Simulation summary

Sn_Ga with an additional F near the a-SiO2/a-InGaZnO4 interface, model 2, 2.5 Å into the a-InGaZnO4 from interface 1; TASK (remark: one site in one model; a metastable level in HSE06; the glass itself may hold the carrier; includes a wider rearrangement of the stack; its depth differs with its charge; the same calculation in HSE06 missed its lab check); transition level above valence band of amorphous InGaZnO4 (+2/+1) 2.13 eV
O vacancy in the vicinity of the a-InGaZnO4/a-HfO2 interface, 6.3 Å into the a-InGaZnO4 from interface 1; HISS (remark: one site in one model; a metastable level in HSE06; includes a wider rearrangement of the stack; the same calculation in HSE06 missed its lab check); transition level above valence band of amorphous InGaZnO4 (+1/0) 2.11 eV
oxygen-vacancy–sulfur complex near the interface of an amorphous Al2O3 film on amorphous InGaZnO4, 0.4 Å into the a-Al2O3 from interface 2; HISS (remark: one site in one model; includes a wider rearrangement of the stack; its depth differs with its charge; the same calculation in HSE06 missed its lab check); transition level above valence band of amorphous InGaZnO4 (+4/+2) 1.79 eV